CoPt2Cu (R3m, no. 160) by rSCAN -> density of states N(E) averaged over approximately E_F ± 0.2 eV 0.657 states/eV per atom, avg. Fermi velocity v_F 4.937 10⁵ m/s, spin polarisation near the Fermi level -43.16 %, maximum site-projected spin moment 2.051 μB
Nb8As3P5 (Cm, no. 8) by DFT (r2SCAN) -> shortest center-to-vertex distance in the Nb coordination polyhedron 2.530 angstrom, longest Nb–neighbour distance in the first coordination sphere 2.636 angstrom